Compound; Case; Method; Remark; Result
gaseous pyrazole; -; G0W0@ωB97X-D3(BJ)//ωB97X-D3(BJ); -; "binding energy of occupied level 1 (counted from the highest, with levels of like energy grouped) 9.5 eV; binding energy of occupied level 2 (counted from the highest, with levels of like energy grouped) 9.8 eV; binding energy of occupied level 3 (counted from the highest, with levels of like energy grouped) 11.0 eV; binding energy of occupied level 4 (counted from the highest, with levels of like energy grouped) 14.1 eV; binding energy of occupied level 5 (counted from the highest, with levels of like energy grouped) 14.9 eV; binding energy of occupied level 6 (counted from the highest, with levels of like energy grouped) 15.0 eV"
gaseous SiH3(OSiMe3); name: (trimethylsiloxy)silane; G0W0@ωB97X-D3(BJ)//ωB97X-D3(BJ); -; "binding energy of occupied level 1 (counted from the highest, with levels of like energy grouped) 10.7 eV; binding energy of occupied level 2 (counted from the highest, with levels of like energy grouped) 11.9 eV; binding energy of occupied level 3 (counted from the highest, with levels of like energy grouped) 13.5 eV; binding energy of occupied level 4 (counted from the highest, with levels of like energy grouped) 13.6 eV; binding energy of occupied level 5 (counted from the highest, with levels of like energy grouped) 13.7 eV; binding energy of occupied level 6 (counted from the highest, with levels of like energy grouped) 14.2 eV"
gaseous RuI(CO)2; name: dicarbonyliodoruthenium; G0W0@ωB97X-D3(BJ)//ωB97X-D3(BJ); not checked against measurements; "binding energy of occupied level 1 (counted from the highest, with levels of like energy grouped) 8.9 eV; binding energy of occupied level 2 (counted from the highest, with levels of like energy grouped) 9.1 eV; binding energy of occupied level 3 (counted from the highest, with levels of like energy grouped) 10.0 eV; binding energy of occupied level 4 (counted from the highest, with levels of like energy grouped) 10.1 eV; binding energy of occupied level 5 (counted from the highest, with levels of like energy grouped) 10.2 eV; binding energy of occupied level 6 (counted from the highest, with levels of like energy grouped) 10.5 eV"
gaseous CoFCl2; name: dichlorofluorocobalt; G0W0@ωB97X-D3(BJ)//ωB97X-D3(BJ); not checked against measurements; "binding energy of occupied level 1 (counted from the highest, with levels of like energy grouped) 12.0 eV; binding energy of occupied level 2 (counted from the highest, with levels of like energy grouped) 12.1 eV; binding energy of occupied level 3 (counted from the highest, with levels of like energy grouped) 12.3 eV; binding energy of occupied level 4 (counted from the highest, with levels of like energy grouped) 12.5 eV; binding energy of occupied level 5 (counted from the highest, with levels of like energy grouped) 12.6 eV; binding energy of occupied level 6 (counted from the highest, with levels of like energy grouped) 12.6 eV"
gaseous SnCl(OH)2; name: chlorodihydroxotin; G0W0@ωB97X-D3(BJ)//ωB97X-D3(BJ); not checked against measurements; "binding energy of occupied level 1 (counted from the highest, with levels of like energy grouped) 9.5 eV; binding energy of occupied level 2 (counted from the highest, with levels of like energy grouped) 11.8 eV; binding energy of occupied level 3 (counted from the highest, with levels of like energy grouped) 11.8 eV; binding energy of occupied level 4 (counted from the highest, with levels of like energy grouped) 12.2 eV; binding energy of occupied level 5 (counted from the highest, with levels of like energy grouped) 12.2 eV; binding energy of occupied level 6 (counted from the highest, with levels of like energy grouped) 12.6 eV"
gaseous W(CO)5(SMe2); name: pentacarbonyl(dimethyl sulfide)tungsten; G0W0@ωB97X-D3(BJ)//ωB97X-D3(BJ); not checked against measurements; "binding energy of occupied level 1 (counted from the highest, with levels of like energy grouped) 7.4 eV; binding energy of occupied level 2 (counted from the highest, with levels of like energy grouped) 7.5 eV; binding energy of occupied level 3 (counted from the highest, with levels of like energy grouped) 7.8 eV; binding energy of occupied level 4 (counted from the highest, with levels of like energy grouped) 10.4 eV; binding energy of occupied level 5 (counted from the highest, with levels of like energy grouped) 12.6 eV; binding energy of occupied level 6 (counted from the highest, with levels of like energy grouped) 13.5 eV"
gaseous SnBr4; name: tin tetrabromide; G0W0@ωB97X-D3(BJ)//ωB97X-D3(BJ); -; binding energy of occupied level 1 (counted from the highest, with levels of like energy grouped) 11.1 eV
gaseous GeS; name: germanium monosulfide; G0W0@ωB97X-D3(BJ)//ωB97X-D3(BJ); -; "binding energy of occupied level 1 (counted from the highest, with levels of like energy grouped) 10.2 eV; binding energy of occupied level 2 (counted from the highest, with levels of like energy grouped) 15.2 eV"
gaseous Zr(CF3)(OMe)3; name: trimethoxo(trifluoromethyl)zirconium; G0W0@ωB97X-D3(BJ)//ωB97X-D3(BJ); not checked against measurements; "binding energy of occupied level 1 (counted from the highest, with levels of like energy grouped) 10.1 eV; binding energy of occupied level 2 (counted from the highest, with levels of like energy grouped) 10.7 eV; binding energy of occupied level 3 (counted from the highest, with levels of like energy grouped) 11.1 eV; binding energy of occupied level 4 (counted from the highest, with levels of like energy grouped) 11.7 eV; binding energy of occupied level 5 (counted from the highest, with levels of like energy grouped) 14.0 eV; binding energy of occupied level 6 (counted from the highest, with levels of like energy grouped) 14.5 eV"
gaseous Zr(OMe)4(NH3); name: amminetetramethoxozirconium; G0W0@ωB97X-D3(BJ)//ωB97X-D3(BJ); not checked against measurements; "binding energy of occupied level 1 (counted from the highest, with levels of like energy grouped) 9.5 eV; binding energy of occupied level 2 (counted from the highest, with levels of like energy grouped) 10.0 eV; binding energy of occupied level 3 (counted from the highest, with levels of like energy grouped) 10.3 eV; binding energy of occupied level 4 (counted from the highest, with levels of like energy grouped) 10.6 eV; binding energy of occupied level 5 (counted from the highest, with levels of like energy grouped) 12.3 eV; binding energy of occupied level 6 (counted from the highest, with levels of like energy grouped) 14.3 eV"
gaseous GaMe2Ph; name: dimethyl(phenyl)gallium; G0W0@ωB97X-D3(BJ)//ωB97X-D3(BJ); -; binding energy of occupied level 1 (counted from the highest, with levels of like energy grouped) 9.1 eV
gaseous ZrF4(OMe2); name: (dimethyl ether)tetrafluorozirconium; G0W0@ωB97X-D3(BJ)//ωB97X-D3(BJ); not checked against measurements; "binding energy of occupied level 1 (counted from the highest, with levels of like energy grouped) 12.1 eV; binding energy of occupied level 2 (counted from the highest, with levels of like energy grouped) 13.8 eV; binding energy of occupied level 3 (counted from the highest, with levels of like energy grouped) 14.1 eV; binding energy of occupied level 4 (counted from the highest, with levels of like energy grouped) 14.4 eV; binding energy of occupied level 5 (counted from the highest, with levels of like energy grouped) 14.8 eV; binding energy of occupied level 6 (counted from the highest, with levels of like energy grouped) 15.2 eV"
gaseous MoF5(NiPr2); name: (diisopropylamido)pentafluoromolybdenum; G0W0@ωB97X-D3(BJ)//ωB97X-D3(BJ); not checked against measurements; "binding energy of occupied level 1 (counted from the highest, with levels of like energy grouped) 10.3 eV; binding energy of occupied level 2 (counted from the highest, with levels of like energy grouped) 12.0 eV; binding energy of occupied level 3 (counted from the highest, with levels of like energy grouped) 12.9 eV; binding energy of occupied level 4 (counted from the highest, with levels of like energy grouped) 13.5 eV; binding energy of occupied level 5 (counted from the highest, with levels of like energy grouped) 13.5 eV; binding energy of occupied level 6 (counted from the highest, with levels of like energy grouped) 13.5 eV"
gaseous Si(NHSiMe3); name: (trimethylsilylamido)silicon; G0W0@ωB97X-D3(BJ)//ωB97X-D3(BJ); not checked against measurements; "binding energy of occupied level 1 (counted from the highest, with levels of like energy grouped) 6.7 eV; binding energy of occupied level 2 (counted from the highest, with levels of like energy grouped) 10.0 eV; binding energy of occupied level 3 (counted from the highest, with levels of like energy grouped) 10.2 eV; binding energy of occupied level 4 (counted from the highest, with levels of like energy grouped) 10.6 eV; binding energy of occupied level 5 (counted from the highest, with levels of like energy grouped) 11.2 eV; binding energy of occupied level 6 (counted from the highest, with levels of like energy grouped) 11.7 eV"
gaseous GeMe3; name: trimethylgermanium; G0W0@ωB97X-D3(BJ)//ωB97X-D3(BJ); not checked against measurements; "binding energy of occupied level 1 (counted from the highest, with levels of like energy grouped) 7.5 eV; binding energy of occupied level 2 (counted from the highest, with levels of like energy grouped) 10.5 eV; binding energy of occupied level 3 (counted from the highest, with levels of like energy grouped) 10.7 eV; binding energy of occupied level 4 (counted from the highest, with levels of like energy grouped) 13.8 eV; binding energy of occupied level 5 (counted from the highest, with levels of like energy grouped) 14.3 eV; binding energy of occupied level 6 (counted from the highest, with levels of like energy grouped) 15.4 eV"
gaseous Te(NH2)(NEtMe); name: amido(ethylmethylamido)tellurium; G0W0@ωB97X-D3(BJ)//ωB97X-D3(BJ); -; binding energy of occupied level 1 (counted from the highest, with levels of like energy grouped) 7.9 eV